Calculated properties

crystal & case & method & remark & isotropic part of the ²⁹Si hyperfine tensor [MHz] & anisotropic part b of the silicon-29 hyperfine interaction (where A∥ = a + 2b) [MHz] \\
\hline
diamond cubic silicon & complex of an interstitial H atom and Ge at a substitutional site, charge 0, spin 1/2, about C3v symmetry, nucleus: Si with 4 Si at 2.36 Å, 4.46 Å from the atom with the most spin, mean of 3 alike & PBEsol on HSE06 geometries & this charge is never the stable one; probably depends on the cell's size; the isotropic part lacks core polarization & -11.4 & -0.23 \\